An ordered monolayer of the thiol C18H38S (R-SH → RS* + ½ H2, R = octadecyl) on (111) face of bare silver (5.56 molecules per nm², 2 per cell) was studied in rev-vdW-DF2 (remark: this kind of calculation missed its lab check; without the metal adatoms that real thiolates bind; such changes were mostly too negative), where its ΔΦ equals -0.94 eV.

An ordered monolayer of the thiol C6H6S (R-SH → RS* + ½ H2, R = phenyl) on (110) face of bare tungsten (4.72 molecules per nm², 2 per cell) was studied in r2SCAN+rVV10 on rev-vdW-DF2 geometries (remark: this kind of calculation missed its lab check; such changes were mostly too negative), where its ΔΦ equals -2.15 eV.

Within rev-vdW-DF2, an ordered monolayer of the aminosilane C10H12F5NSi (O-H* + R-SiMe2(NMe2) → O-SiMe2R* + HNMe2, R = pentafluorophenyl) on low-cristobalite SiO2(101) with single (non-geminal) silanols at an areal density of 4.9 nm⁻² (2.45 molecules per nm², 2 per cell) (remark: this kind of calculation missed its lab check; such changes were mostly too negative) is found to have a surface-dipole contribution to the work function change on coating (vacuum-level step, no band bending) of 0.20 eV.

Within optB88-vdW on rev-vdW-DF2 geometries, an ordered monolayer of the amine C12H27N (R-NH2 → RNH2*, R = dodecyl) on adsorbate-free monoclinic HfO2(001) surface (2.53 molecules per nm², 2 per cell) (remark: this kind of calculation missed its lab check; such changes were mostly too negative; includes a rearrangement of the surface) is found to have a surface-dipole contribution to the work function change on coating (vacuum-level step, no band bending) of -1.62 eV.

Within optB88-vdW on rev-vdW-DF2 geometries, an ordered monolayer of the thiol C4H10S (R-SH → RS* + H*, R = butyl, H* on a surface anion) on bare rutile SnO2(110) (2.33 molecules per nm², 1 per cell) (remark: this kind of calculation missed its lab check; sensitive to the slab's thickness; such changes were mostly too negative) is found to have a surface-dipole contribution to the work function change on coating (vacuum-level step, no band bending) of -1.33 eV.

An ordered monolayer of the phosphonic acid C8H19O3P (R-PO(OH)2 → RPO3* + H2, R = octyl) on (111) face of bare copper (4.55 molecules per nm², 1 per cell) was studied in rev-vdW-DF2 (remark: this kind of calculation missed its lab check; such changes were mostly too negative), where its ΔΦ equals -1.18 eV.

Within optB88-vdW on rev-vdW-DF2 geometries, an ordered monolayer of the thiol C12H23F3S (R-SH → RS* + ½ H2, R = 12,12,12-trifluorododecyl) on bare Ru(0001) (4.54 molecules per nm², 2 per cell) (remark: this kind of calculation missed its lab check; such changes were mostly too negative; noisy by about 0.05 eV) is found to have a ΔΦ of 0.26 eV.

Within r2SCAN+rVV10 on rev-vdW-DF2 geometries, an ordered monolayer of the thiol C6H6S (R-SH → RS* + ½ H2, R = phenyl) on (110) face of bare tantalum (3.72 molecules per nm², 2 per cell) (remark: this kind of calculation missed its lab check; such changes were mostly too negative; a packing with broken molecules is lower, so the layer may not last) is found to have a ΔΦ of -2.05 eV.

An ordered monolayer of the thiol C11H24OS (R-SH → RS* + ½ H2, R = 11-hydroxyundecyl) on (110) face of bare molybdenum (3.58 molecules per nm², 1 per cell) was studied in r2SCAN+rVV10 on rev-vdW-DF2 geometries (remark: this kind of calculation missed its lab check; such changes were mostly too negative), where its ΔΦ equals -1.43 eV.

An ordered monolayer of the silanetriol C4H12O3Si (O-H* + R-Si(OH)3 → O-Si(OH)2R* + H2O, R = butyl) on hydroxyl-covered (0001) plane of α-phase Al2O3 with 15.3 × 10¹⁴ bridging OH groups per cm² (3.41 molecules per nm², 2 per cell) was studied in optB88-vdW on rev-vdW-DF2 geometries (remark: this kind of calculation missed its lab check; such changes were mostly too negative; the silanes aren't cross-linked), where its surface-dipole contribution to the work function change on coating (vacuum-level step, no band bending) equals 1.61 eV.

Within optB88-vdW on rev-vdW-DF2 geometries, an ordered monolayer of the thiol C8H18S (R-SH → RS* + H*, R = octyl, H* on a surface anion) on bare (111) surface of Cu2O (3.23 molecules per nm², 1 per cell) (remark: this kind of calculation missed its lab check; such changes were mostly too negative; a non-stoichiometric surface may be more stable; includes a rearrangement of the surface) is found to have a surface-dipole contribution to the work function change on coating (vacuum-level step, no band bending) of -1.30 eV.

Within r2SCAN+rVV10 on rev-vdW-DF2 geometries, an ordered monolayer of the phosphonic acid C10H6F17O3P (R-PO(OH)2 → RPO3H* + ½ H2, R = 1H,1H,2H,2H-perfluorodecyl) on (111) face of bare gold (2.29 molecules per nm², 1 per cell) (remark: this kind of calculation missed its lab check; such changes were mostly too negative; without the herringbone reconstruction) is found to have a ΔΦ of 0.78 eV.

Within BEEF-vdW on rev-vdW-DF2 geometries, an ordered monolayer of the alkyne C8H6 (Si-H* + R-C≡CH → Si-CH=CHR*, R = phenyl) on Si(111), with one H on each top Si atom (3.91 molecules per nm², 2 per cell) (remark: this kind of calculation missed its lab check; such changes were mostly too negative) is found to have a surface-dipole contribution to the work function change on coating (vacuum-level step, no band bending) of -0.92 eV.

Within BEEF-vdW on rev-vdW-DF2 geometries, an ordered monolayer of the carboxylic acid C19H38O2 (R-COOH → RCOO* + H*, R = octadecyl, H* on a surface anion) on adsorbate-free monoclinic WO3(001) surface (1.84 molecules per nm², 1 per cell) (remark: this kind of calculation missed its lab check; such changes were mostly too negative; protons moved, so the layer isn't quite the equation's product) is found to have a surface-dipole contribution to the work function change on coating (vacuum-level step, no band bending) of -1.28 eV.

Within BEEF-vdW on rev-vdW-DF2 geometries, an ordered monolayer of the alkyne C14H26 (Ge-H* + R-C≡CH → Ge-CH=CHR*, R = dodecyl) on H-terminated Ge(100)-(2×1) (one H per dimer atom) (3.13 molecules per nm², 1 per cell) (remark: this kind of calculation missed its lab check; such changes were mostly too negative) is found to have a surface-dipole contribution to the work function change on coating (vacuum-level step, no band bending) of -0.79 eV.

Within optB88-vdW on rev-vdW-DF2 geometries, an ordered monolayer of the carboxylic acid C9H18O2 (R-COOH → RCOO* + ½ H2, R = octyl) on bare (100) surface of TiN (4.48 molecules per nm², 2 per cell) (remark: this kind of calculation missed its lab check; such changes were mostly too negative; noisy by about 0.05 eV) is found to have a ΔΦ of 0.15 eV.

Within BEEF-vdW on rev-vdW-DF2 geometries, an ordered monolayer of the phosphonic acid C2H7O3P (R-PO(OH)2 → RPO3H* + ½ H2, R = ethyl) on (0001) face of bare cobalt (3.81 molecules per nm², 1 per cell) (remark: this kind of calculation missed its lab check; such changes were mostly too negative) is found to have a ΔΦ of -1.41 eV.

An ordered monolayer of the carboxylic acid C19H38O2 (R-COOH → RCOO* + H*, R = octadecyl, H* on a surface anion) on bare anatase TiO2(101) (3.45 molecules per nm², 2 per cell) was studied in r2SCAN+rVV10 on rev-vdW-DF2 geometries (remark: this kind of calculation missed its lab check; such changes were mostly too negative), where its surface-dipole contribution to the work function change on coating (vacuum-level step, no band bending) equals -1.12 eV.

An ordered monolayer of the amine C8H19N (R-NH2 → RNH2*, R = octyl) on adsorbate-free monoclinic ZrO2(-111) surface (2.25 molecules per nm², 1 per cell) was studied in optB88-vdW on rev-vdW-DF2 geometries (remark: this kind of calculation missed its lab check; such changes were mostly too negative), where its surface-dipole contribution to the work function change on coating (vacuum-level step, no band bending) equals -1.59 eV.

An ordered monolayer of the thiol C18H38S (R-SH → RS* + ½ H2, R = octadecyl) on bare Pt(111) (5 molecules per nm², 1 per cell) was studied in BEEF-vdW on rev-vdW-DF2 geometries (remark: this kind of calculation missed its lab check; such changes were mostly too negative), where its ΔΦ equals -2.29 eV.